Simulation summary

crystal	symmetry	case	functional	remark	result
Mn₂SrSb₂	P3̄m1, No. 164	under biaxial strain of +1% in the (0001) plane	r2SCAN	not the ground state; doubtful: it relaxed to a cell whose proportions differ from the given one's by over 8%	density of states within about 0.2 eV of the Fermi level 0.208 states/eV per atom; spin polarisation near the Fermi level -57.89 %; largest spin moment on one atom 4.597 μB; energy relative to the unstrained cell 1.699 meV/atom; mean in-plane stress, positive in tension 0.922 GPa
InAgPdMg	F4̄3m, No. 216	-	PBEsol	-	density of states within about 0.2 eV of the Fermi level 0.293 states/eV per atom; mean Fermi velocity 11.96 10⁵ m/s; shear modulus (Hill average) 32.18 GPa; Young's modulus (Hill average) 87.59 GPa; elastic constant C11 119.9 GPa; elastic constant C12 97.46 GPa
K₃TeO₃F₃	R3, No. 146	-	MS0	-	formation energy -2.09 eV/atom
Ag₈Mn	I4/mmm, No. 139	-	PBEsol	not the ground state	lowest optical phonon at the zone centre (negative if imaginary) 91.48 cm⁻¹
ZnMgNa₂As₂	P4̄m2, No. 115	-	HSE06	-	lowest optical phonon at the zone centre (negative if imaginary) 78.97 cm⁻¹
Y₄S	R3̄m, No. 166	-	r2SCAN	without LO-TO splitting	highest zone-center phonon frequency 296 cm-1
InTl₂CsCl₆	R3, No. 146	-	PET-OMat-S (machine-learned potential)	-	lowest optical phonon at the zone centre (negative if imaginary) 27.16 cm⁻¹
InGa₂B₂P₅	Cm, No. 8	-	r2SCAN	without LO-TO splitting	highest zone-center phonon frequency 667 cm-1
Cu4AlGaS6	Cm	-1.2% biaxial strain in the (001) plane	HSE06	-	density of states within about 0.4 eV of the Fermi level 0.394 states/eV per atom; energy relative to the unstrained cell 2.410 meV/atom; mean in-plane stress, positive in tension -1.704 GPa
Ga₂RbKTe₄	I422, No. 97	-	r2SCAN	-	formation energy -0.85 eV/atom
ordered Ba₁.₅Ca₀.₅Mg	P4/mmm, No. 123	-	SCAN	-	density of states within about 0.2 eV of the Fermi level 1.059 states/eV per atom
YLa₃O	Pm3̄m, No. 221	same cell size and shape as La₃InO	r2SCAN+SOC	doubtful	density of states within about 0.2 eV of the Fermi level 0.749 states/eV per atom